Simulation summary

optB86b-vdW predicts that a freestanding sheet of TiTe₅ (Cmcm, #63) (thickness of 2 layers) has a work function of 4.57 eV.
HSEsol gives the (10-10) surface of Cu11Al (P-62m) (11.4 Å film) a work function of 4.38 eV.
HSE12 gives a thin (001)-oriented layer of CoTi (approximately 8 Å thick, with Ir on the outermost Co sites) a work function of 4.90 eV.
HSE06 predicts that an InCoTi₂(100) slab (C2/m, #12) (thickness t = 12.3 Å) has a work function of 2.96 eV.
r2SCAN+rVV10 predicts that the (001) surface of Ru4Ni (Immm) (19.6 Å film) has a work function of 4.51 eV.
PBEsol gives a (101) film of TaAu (about 12 Å thick ({111} on the underlying cubic axes)) a work function of 4.75 eV.
r2SCAN+SOC gives an AlMoTi₂(110) slab (P4/mmm, #123) (thickness t = 13.7 Å) a work function of 4.59 eV.
PBEsol gives a thin (010)-oriented layer of PbS₂ (approximately 10 Å thick, with Mn on the outermost Pb sites) a work function of 4.95 eV.
PBEsol gives a thin (110)-oriented layer of CoMo₄Ta₅ (thickness ≈ 9 Å) a work function of 4.73 eV.
r2SCAN gives an InNbHfC(11-20) slab (P-3m1, #164) (thickness t = 6.4 Å) a work function of 3.52 eV.
PBEsol gives the (100) surface of SnTe3 (P4/nmm) (6.6 Å film) a work function of 4.60 eV.
PBEsol predicts that a CoRu₅Sc₆(001) slab (Immm, #71) (thickness t = 13.4 Å) has a work function of 4.20 eV.
r2SCAN+SOC predicts that a Rh₂Ti(100) slab (Cmmm, #65) (thickness t = 7.6 Å) has a work function of 4.48 eV.
r2SCAN gives a Cr₂FeSe₄(110) slab (C2/m, #12) (thickness t = 17.0 Å) (remark: doubtful) a work function of 4.98 eV.
PBEsol predicts that a thin (111)-oriented layer of TcK₂Cl₆ (approximately 11 Å thick, with Rb on the outermost K sites) has a work function of 5.04 eV.
PBEsol predicts that a CrAs₂(110) slab (C2/m, #12) (thickness t = 8.8 Å) (remark: doubtful) has a work function of 4.77 eV.
PBEsol gives V_Ni× (next to 4 Se and 2 Te) in a sheet of Ni₂TeSe₃ (36 atoms per supercell) a work function of 4.86 eV.
optPBE-vdW gives the (010) surface of HfMoN2 (Pnma) (7.5 Å film) a work function of 4.17 eV.
r2SCAN predicts that a Pt₂Mo(001) slab (Immm, #71) (thickness t = 8.3 Å) has a work function of 5.46 eV.
WC gives a thin (10-10)-oriented layer of GaIn₂Mg₃Ca₃ (thickness ≈ 14 Å, indices referred to the ordered cell, Ba substituted for the outermost Ca) a work function of 1.68 eV.
r2SCAN+D3(BJ) predicts that a freestanding sheet of TaBSe (R-3m, #166) (number of layers: 1) (remark: doubtful) has a work function of 4.84 eV.
PBEsol predicts that a TaTi₂C₂N(10-10) slab (P-3m1, #164) (thickness t = 10.6 Å) has a work function of 4.05 eV.
r2SCAN gives a CuRu₄Nb₃(100) slab (I4/mmm, #139) (thickness t = 4.4 Å) a work function of 4.49 eV.
r2SCAN predicts that an Ir₂Hf₂La(100) slab (I4/mmm, #139) (thickness t = 4.5 Å) has a work function of 3.53 eV.
HISS gives the (10-10) surface of Sc4Rh2CoPd (R-3m) (6.5 Å film) a work function of 3.27 eV.
HISS predicts that a NbTa₄(001) slab (I4/m, #87) (thickness t = 11.5 Å) has a work function of 3.74 eV.
r2SCAN+D3(BJ) predicts that an Au₄Ta(110) slab (I4/mmm, #139) (thickness t = 6.2 Å) has a work function of 4.79 eV.
GAM gives an Au₄Mn₃(110) slab (I4/mmm, #139) (thickness t = 9.3 Å) (remark: not the ground state) a work function of 4.40 eV.
r2SCAN+D3(BJ)-ATM gives a SrBaGe₃(100) slab (Cmcm, #63) (thickness t = 9.7 Å) a work function of 3.14 eV.
r2SCAN+SOC gives the (110) surface of CaLa5 (P4/mmm) (7.7 Å film) a work function of 2.81 eV.
HSE06 gives a LaCaBa(100) slab (P4/nmm, #129) (thickness t = 3.9 Å) (remark: doubtful: a label or description may not fit the structure that was computed) a work function of 2.44 eV.
r2SCAN+SOC predicts that a CuScGe(10-10) slab (P-62m, #189) (thickness t = 22.3 Å) has a work function of 3.09 eV.